Calculated properties

transition-state theory on rev-vdW-DF2//r2SCAN+rVV10 (no better than guessing on published processes) predicts that the initial uptake of tricarbonyl(trimethylenemethane)ruthenium with no inhibitor on Cu(100), with half a layer of Cl in fourfold hollows (c(2×2)) versus amorphous SiO2 with 4.1 OH per nm² (precursor at 10 Pa) (remark: this method missed its lab check on sticking probabilities; first steps on ideal surfaces, not a film's selectivity; one patch of a glass that a learned potential made; the limits are for a further step that takes 1 s or no time; the reference surface relaxed to a lower form; the slab has a lower form; this approach missed its lab check on selectivity; uptake on Cl-covered Cu may be too high) has a lower bound on log10[r(Cl/Cu)/r(SiO₂)] at 250 °C of -12.4, a lower bound on log10[r(Cl/Cu)/r(SiO₂)] at 350 °C of -10.1, an upper bound of log₁₀(rA/rB) with A = Cl-covered Cu and B = SiO₂ at 250 °C of -10.0 and an upper bound of log₁₀(rA/rB) with A = Cl-covered Cu and B = SiO₂ at 350 °C of -6.1.